{"compound": "AgHg2InSe3S", "space_group": "Cm, #8", "method": "GGA-PBEsol", "shear sound speed (polycrystalline) [km/s]": 1.417, "elastic-constant Debye temperature TD [K]": 158.3}
{"compound": "Ba2Sr2Li3AgAs4", "space_group": "Imm2, #44", "method": "PET-MAD-S 1.6 (machine-learned potential)", "shear sound speed (polycrystalline) [km/s]": 2.610, "elastic-constant Debye temperature TD [K]": 290.6}
{"compound": "K2CdThTe3S", "space_group": "Pm, #6", "method": "GGA-PBEsol", "shear sound speed (polycrystalline) [km/s]": 1.521, "elastic-constant Debye temperature TD [K]": 154.2}
{"compound": "Mg2Cd2ZnSe5", "space_group": "Imm2, #44", "method": "GGA-PBEsol", "shear sound speed (polycrystalline) [km/s]": 1.900, "elastic-constant Debye temperature TD [K]": 214.5}